We ran r²SCAN+rVV10 on a freestanding HfO2 membrane with (110) faces and 6 cation layers, derived from the tetragonal P42/nmc polymorph (4 adsorbed H2O per face per 26 Å² surface unit cell, indices based on a 3.6 × 3.6 × 5.2 Å unit cell) (remark: not checked against measurements) and found that its surface stress component parallel to the 5.04 Å lattice vector (positive = tensile) is -0.86 N/m, its in-plane surface stress normal to the 5.04 Å lattice vector (positive = tensile) is 0.50 N/m and its magnitude of the surface shear stress along the 5.04 Å cell edge is 0.16 N/m.